Calculated properties

[r2SCAN+rVV10] amorphous SiO₂ surface bearing 4.1 OH groups per nm², reaction Mo(CO)6 → Mo(CO)5* + CO at a full inhibitor layer of bis(dimethylamino)dimethylsilane (bound by SiMe2(NMe2)2 + H* → SiC4H12N* + C2H7N; 2.1 per nm²), lateral cell area: 1.45 nm² (remark: one patch of a glass that a learned potential made; the slab has a lower form): Bader charge of the reacting O atom at the transition state = -1.46 e, Bader charge of the reacting Mo atom at the transition state = 1.43 e, Bader charge of the reacting C atom at the transition state = 1.14 e
[r2SCAN+rVV10] amorphous HfO2 with 6.7 OH per nm², reaction Hf(MeCp)2Me2 → Hf(MeCp)2Me* + Me* (Hf(MeCp)2Me2 = dimethylbis(methylcyclopentadienyl)hafnium), 1.19 nm² cell (remark: one patch of a glass that a learned potential made; other bonds change too): Bader charge of the reacting O atom at the transition state = -1.30 e, Bader charge of the reacting C atom at the transition state = -0.56 e
[r2SCAN+rVV10] amorphous Al₂O₃ surface bearing 7.2 OH groups per nm², reaction [C11H19O2]* + Mo(CO)6 → [C11H19O2]Mo(CO)5* + CO at a full inhibitor layer of 2,2,6,6-tetramethyl-3,5-heptanedione (enol) (bound by Hthd + OH* → C11H19O2* + H2O; 1.8 per nm²), lateral cell area: 1.11 nm² (remark: one patch of a glass that a learned potential made; the slab has a lower form): Bader charge of the reacting O atom at the transition state = -1.23 e, Bader charge of the reacting Mo atom at the transition state = 1.46 e, Bader charge of the reacting C atom at the transition state = 1.12 e